r2SCAN meta-GGA predicts that MgFe2Ge2 in I4/mmm has a density of 6.05 g/cm³, an energy above competing phases of 146 meV/atom, a cohesive energy of 3.76 eV/atom and a states at Fermi level of 0.42 per eV per atom.
r2SCAN meta-GGA predicts that orthorhombic C5MoW4 in Amm2 has a density of 14.24 g/cm³, an energy above competing phases of 1 meV/atom, a cohesive energy of 7.73 eV/atom and a states at Fermi level of 0.15 per eV per atom.
DFT (PBEsol) gives tetragonal CsNdO6Ti2 in P4/mmm a density of 4.97 g/cm³.
r2SCAN meta-GGA gives BaPuN2 in R-3m a density of 9.49 g/cm³, an energy above competing phases of 21 meV/atom, a cohesive energy of 4.89 eV/atom and a states at Fermi level of 0.06 per eV per atom.
r²SCAN+rVV10 predicts that tetragonal BaCoN in P4/mmm has a density of 5.96 g/cm³, a cohesive energy of 4.57 eV/atom and a states at Fermi level of 0.24 per eV per atom.
r2SCAN meta-GGA gives monoclinic Bi2O13P4 in C2/c a density of 4.70 g/cm³, an energy above competing phases of -12 meV/atom and a cohesive energy of 5.05 eV/atom.
DFT (PBE) gives tetragonal Ga2Th in I41/amd a density of 9.17 g/cm³, an energy above competing phases of -59 meV/atom, a cohesive energy of 4.48 eV/atom and a states at Fermi level of 0.16 per eV per atom.
r2SCAN meta-GGA predicts that tetragonal IrLaSn3 in P4/nmm has a density of 8.92 g/cm³, an energy above competing phases of 138 meV/atom, a cohesive energy of 4.69 eV/atom and a states at Fermi level of 0.42 per eV per atom.
r²SCAN+rVV10 predicts that orthorhombic Nb2Sn5 in F222 has a density of 8.02 g/cm³, an energy above competing phases of 43 meV/atom, a cohesive energy of 4.50 eV/atom and a states at Fermi level of 0.50 per eV per atom.
r2SCAN meta-GGA gives monoclinic NiRaSi in C2/m a density of 6.48 g/cm³, a cohesive energy of 3.99 eV/atom and a states at Fermi level of 0.701 per eV per atom.
r2SCAN meta-GGA gives BaLa3Pr2Ni6 in P21/m a density of 6.88 g/cm³, an energy above competing phases of 53 meV/atom and a states at Fermi level of 0.72 per eV per atom.
r2SCAN meta-GGA predicts that orthorhombic AgNa3S2 in Ibam has a density of 2.89 g/cm³, an energy above competing phases of -6 meV/atom and a cohesive energy of 3.03 eV/atom.
r2SCAN meta-GGA predicts that trigonal BiCo2KO6 in P312 has a density of 5.14 g/cm³ and a cohesive energy of 4.28 eV/atom.
r2SCAN meta-GGA predicts that AcPd2Ga in Pnma has a density of 10.03 g/cm³, an energy above competing phases of -8 meV/atom, a cohesive energy of 4.50 eV/atom and a states at Fermi level of 0.47 per eV per atom.
r2SCAN meta-GGA gives orthorhombic GeRhSc in Pnma a density of 7.34 g/cm³, an energy above competing phases of -61 meV/atom, a cohesive energy of 5.50 eV/atom and a states at Fermi level of 0.34 per eV per atom.
r²SCAN+rVV10 gives Rb2BiCl4F in Cmcm a density of 3.61 g/cm³, an energy above competing phases of 41 meV/atom and a cohesive energy of 3.31 eV/atom.
r2SCAN meta-GGA gives rhombohedral LuNaO2 in R-3m a density of 7.28 g/cm³, an energy above competing phases of -141 meV/atom and a cohesive energy of 5.81 eV/atom.
r2SCAN meta-GGA gives rhombohedral Li2O5Os in R32 a density of 4.18 g/cm³, an energy above competing phases of 51 meV/atom and a cohesive energy of 4.63 eV/atom.
DFT (PBEsol) predicts that tetragonal As4Ba5Pd4 in I-4m2 has a density of 6.77 g/cm³ and a states at Fermi level of 0.47 per eV per atom.
r2SCAN meta-GGA gives tetragonal BaH5LiNa2 in I4/mcm a density of 2.60 g/cm³ and a cohesive energy of 2.36 eV/atom.
r2SCAN meta-GGA gives TaON in P213 a density of 10.64 g/cm³, an energy above competing phases of 301 meV/atom and a cohesive energy of 7.07 eV/atom.
r²SCAN+rVV10 predicts that ThP2 in P4/nmm has a density of 7.45 g/cm³, an energy above competing phases of 89 meV/atom, a cohesive energy of 5.67 eV/atom and a states at Fermi level of 0.33 per eV per atom.
r²SCAN+rVV10 gives TlInO2Cl2 in P21/m a density of 5.80 g/cm³.
r²SCAN+rVV10 gives trigonal ClRhTe in P-3m1 a density of 6.32 g/cm³ and a cohesive energy of 3.90 eV/atom.
r2SCAN meta-GGA gives monoclinic BaF6HgRb2 in P21 a density of 5.06 g/cm³ and a cohesive energy of 3.81 eV/atom.
r²SCAN+rVV10 gives hexagonal CsHf3N5Zr in P63mc a density of 10.03 g/cm³, an energy above competing phases of 29 meV/atom, a cohesive energy of 6.82 eV/atom and a states at Fermi level of 0.06 per eV per atom.
r2SCAN meta-GGA gives orthorhombic ORaTeZn in Cmcm a density of 7.25 g/cm³, an energy above competing phases of 98 meV/atom and a cohesive energy of 3.74 eV/atom.
r2SCAN meta-GGA gives orthorhombic Lu3O16PbV4 in Amm2 a density of 6.32 g/cm³, an energy above competing phases of 40 meV/atom and a cohesive energy of 6.23 eV/atom.
r²SCAN+rVV10 gives monoclinic KLuO4Sn in P21/c a density of 6.98 g/cm³, an energy above competing phases of 10 meV/atom and a cohesive energy of 5.54 eV/atom.
DFT (PBE) predicts that cubic BInLa3 in Pm-3m has a density of 5.93 g/cm³, an energy above competing phases of 208 meV/atom, a cohesive energy of 4.42 eV/atom and a states at Fermi level of 1.13 per eV per atom.
r2SCAN meta-GGA gives KIr3B2 in P6/mmm (no spin) a density of 13.01 g/cm³, a cohesive energy of 5.99 eV/atom and a states at Fermi level of 0.36 per eV per atom.
r2SCAN meta-GGA predicts that hexagonal BLiPt3 in P-62m has a density of 15.52 g/cm³, a cohesive energy of 5.37 eV/atom and a states at Fermi level of 0.354 per eV per atom.